Simulation summary

Crystal  Symmetry  Case  Method  Remark  Result
orthorhombic Ca2GaGe  Amm2, orthorhombic  start: PBEsol  G0W0 from PBEsol  -  excited-electron lifetime at 2 eV from one-shot GW on top of PBEsol 4.7 fs; inelastic mean free path λ for electrons at 2 eV from one-shot GW with a PBEsol starting point 2.0 nm; quasihole lifetime at 2 eV from one-shot GW on top of PBEsol 2.6 fs; hole inelastic mean free path at 2 eV (G0W0 on top of PBEsol) 1.3 nm; inelastic mean free path λ for electrons at 5 eV from one-shot GW with a PBEsol starting point 0.5 nm
Tl2Pt3SnS6  P-3m1  -  DFT-r2SCAN  -  high-frequency dielectric constant 9.46; min. optical phonon freq. 42 cm⁻¹; highest Γ-point phonon frequency including LO–TO splitting 342 cm⁻¹; highest principal index of refraction 3.16; ⟨Z*⟩(Pt) -0.40 e
orthorhombic Zn2TaN3  Cmc21, orthorhombic  -  DFT-HSE06  -  theoretical smallest direct gap 3.58 eV
Mo3Te3Br  R-3  -  Boltzmann equation in r2SCAN+rVV10  -  off-diagonal fraction κOD/κL at 300 K (BTE, r2SCAN) 1.64 %; r2SCAN BTE mode-averaged phonon linewidth normalized by frequency at 300 K 1.10 %
CuAu-ordered In0.5Al0.5As  -  -  HSEsol  without LO-TO splitting  highest optical phonon frequency at Γ 359 cm⁻¹
orthorhombic InSiP  Imm2, orthorhombic  temperature: 300, mass of: P, mass: 74.9  Boltzmann equation in r2SCAN+rVV10, with P's mass set to 74.9  -  wave-like tunneling fraction of the lattice thermal conductivity at 300 K from the Boltzmann transport equation in r2SCAN with the mass of one element altered 0.20 %; four-phonon scattering fraction for heat-carrying modes at 300 K from the Boltzmann transport equation with r2SCAN and an altered atomic mass for one element 11.7 %; mean free path above which phonons carry half of the heat at 300 K (Boltzmann transport equation, r²SCAN, altered mass for one element) 247.1 nm; lattice thermal conductivity along the a axis at 300 K from the Boltzmann transport equation in r2SCAN with the atomic mass of one element changed 28.49 W/(m·K); b-axis lattice thermal conductivity at 300 K (BTE, r2SCAN) with the atomic mass of one element changed 20.40 W/(m·K); r²SCAN Boltzmann transport lattice thermal conductivity κ_lat along c at 300 K with an artificial mass for one element 22.20 W/(m·K)
tetragonal Zr4CuP  P4/mcc, tetragonal  compare: mixture  PBEsol against the same mixture relaxed again  -  formation energy with respect to competing phases (PBEsol) 61 meV atom⁻¹
Ho4H9  I4/mmm  -  phonons alone in r2SCAN, at 300 K  -  electron MFP at 300 K from r²SCAN 6.3 nm
tetragonal LaRhAuGe2  P4/nmm, tetragonal  -  DFT-r2SCAN  -  total magnetic moment per atom 0.00 Bohr magnetons per atom
La3SbSe2  Immm  -  DFT-PBEsol  -  heat of formation -1.76 eV/atom
orthorhombic Ho2HgPb3  Amm2, orthorhombic  -  DFT-r2SCAN  -  color coordinate difference a* − b* -2.7
trigonal Mn4FeGe3  P-31m, trigonal  (2-1-12) facet  DFT-r2SCAN  -  γ_surf 1.27 J m-2